Simulation summary

Cd at the [1-100](11-21) STGB in hcp Ti (tilt axis [1-100], boundary plane (11-21)), 1 solute atom per 0.74 nm²; RPBE (remark: the same calculation in r2SCAN missed its lab check); E_seg,min (from a bulk Ti substitutional site, negative if bound) -0.20 eV